Al8As9Si15 (space group P-4m2) / r2SCAN, at 300 K with vibrations / equilibrium volume at 300 K (r2SCAN + phonons) 21.65 Å³/atom
Cs3BiTe3 (space group C2/c) / r2SCAN+rVV10 / K_0 13 GPa
orthorhombic β-AlLiO2 / r2SCAN / κ_L along the highest-κ direction at 300 K (r2SCAN, BTE) 27.36 W m⁻¹ K⁻¹
AlCsGeSn4 (space group I-4m2) / r2SCAN / shear elastic modulus 15 GPa / Young's modulus 40 GPa
BNa6O8P3 (space group Imm2) / r2SCAN / calculated Kane energy E_P of the lowest direct interband transition 2.01 eV
chalcopyrite-type LiN2P / TASK / calculated band gap E_g 5.2 eV
GaInO3 (space group R-3), temperature: 300, bands: hse06, carriers: electrons, doping: 19 / strained cells' levels (r2SCAN, without spin-orbit coupling) / electron DP constant 7.5 eV
BeCaO2 (space group P3121) / r2SCAN / calculated minimum direct band gap 6.05 eV
SrO3 (space group Aea2) / r2SCAN / K_0 65 GPa
AlMoO2(OH)2 (space group P21) / r2SCAN+U (remark: without LO-TO splitting) / highest phonon wavenumber at q = 0 (without LO–TO splitting) 2780 1/cm
Ba4O4Sr (space group I4mm) / r2SCAN / reflectivity difference ΔR between polarisations at λ = 555 nm 5 points
Mg3N5Nb2 (space group C2/m) / r2SCAN / V/N 10 Å³/atom
Mo3Si4 (space group I4/mmm) / PBEsol / magnetic moment 0.0 μB/atom
Hf6N8Nb (space group Fm-3m) / linear response in r2SCAN / electron-phonon coupling constant 0.98
AsBe2P3Sn2 (space group C2) / r2SCAN / κ_L along the highest-κ direction at 300 K (r2SCAN, BTE) 29.60 W m⁻¹ K⁻¹
AgAsGa2S2 (space group Cmc21) / r2SCAN / V/N 22 Å³/atom
Nb4O7Ta6 (space group P4/mmm) / PBEsol / K_0 255 GPa
anti-ThCr2Si2-type BiGd2O2 / Meep, on r2SCAN / wire-grid extinction ratio (ER) at λ = 365 nm 14.7 dB / optical transmission through the wire-grid polarizer (WGP) at 365 nm 73 %
AsBiO3 (space group P21/c) / r2SCAN+D4 / static ε_r 23
chalcopyrite CdP2Sn (space group I-42d) / an optimally tuned hybrid with spin-orbit coupling / calculated band gap E_g 1.1 eV; vs lab value: band gap 1.17 eV (chalcopyrite, 298 K, direct)
In14Mg3N24Sn3Y4 (space group P3) / HSEsol / calculated band gap E_g 1.3 eV
Ga2KNaSb8 (space group Pmn21), temperature: 300 / Boltzmann equation in PET-MAD, on a structure that the potential relaxed and DFT didn't / Tr(κ_L)/3 at 300 K (BTE, ML interatomic potential) 0.71 W m⁻¹ K⁻¹ / lattice thermal conductivity along the most conductive direction at 300 K from the Boltzmann transport equation with a machine-learned potential 1.43 W m⁻¹ K⁻¹ / smallest principal value of the MLIP-based BTE lattice thermal conductivity tensor at 300 K 0.34 W m⁻¹ K⁻¹ / highest-to-lowest directional ratio of lattice thermal conductivity κ_l at 300 K obtained by solving the BTE with a machine learning potential (MLP) 4.20 / MLIP-BTE average κ_lat at 300 K with no isotope scattering 0.72 W m⁻¹ K⁻¹ / mean relative phonon linewidth at 300 K (BTE, machine-learning potential) 3.62 %
F3NO (space group Pa-3) / r2SCAN+rVV10 / magnetic moment 0.0 μB/atom
HfO3Sr (space group R-3c) / r2SCAN / ΔE_f -3.6 eV per atom; vs lab value: HfO3Sr (monoclinic): formation enthalpy -1783.6 kJ/mol (298 K)